Simulation summary

Formula & Case & Functional & S (600 K, doping 1e+18 cm⁻³) [uV/K] & S (600 K, doping 1e+19 cm⁻³) [uV/K] & S (600 K, doping 1e+20 cm⁻³) [uV/K] & S (600 K, doping 1e+21 cm⁻³) [uV/K] \\
\hline
NZP (NaZr2P3O12) & free holes & r²SCAN + spin-orbit coupling & 690 & 492 & 295 & 107 \\